| Compound | Case | Theory | Result |
|---|---|---|---|
| cubic diamond (C) | As_C–Be_C complex, charge 0, spin 1/2, about C3v symmetry, nucleus: C with 3 C at 1.51 to 1.54 Å and 1 Be at 1.62 Å, 2.49 Å from the atom with the most spin, mean of 3 alike | DD-PBE0 on HSE06 geometries | ¹³C isotropic hyperfine parameter a_iso 30.7 MHz; dipolar part of the ¹³C hyperfine interaction, (A∥ − A_iso)/2 13.0 MHz; site spin magnetisation (Voronoi-cell integration) 0.102 electrons |
| 4H-SiC | B_Si–Cl_C complex, 4H polytype, charge +1, spin 1/2, on the hexagonal site of C and the quasi-cubic site of Si, about C1 symmetry, nucleus: C with 4 Si at 1.88 to 1.90 Å, 4.4 Å from the atom with the most spin | HSE06 | ¹³C isotropic hyperfine parameter a_iso 24.1 MHz; dipolar part of the ¹³C hyperfine interaction, (A∥ − A_iso)/2 1.50 MHz; site spin magnetisation (Voronoi-cell integration) 0.016 electrons; N_s↑ − N_s↓ in the atom's PAW sphere 0.003 electrons; p-orbital spin population in the atom's PAW sphere 0.008 electrons |